Calculations on an In atom (bonded to 4 O; 3.29 Å from the defect) at an O vacancy (charge +2; the missing O was bonded to 3 In and 1 Zn; nearest metals In at 2.2 Å, In at 2.4 Å, In at 2.8 Å, In at 3.3 Å and Zn at 3.5 Å) in amorphous InGaZnO4 of low density (5.53 g/cm³) with LAK on r2SCAN geometries (remark: such values missed their lab check, which had only other elements; a learned potential made the glass; includes a lasting rearrangement of the glass) yield a ¹¹⁵In quadrupolar coupling constant C_Q of 283 MHz.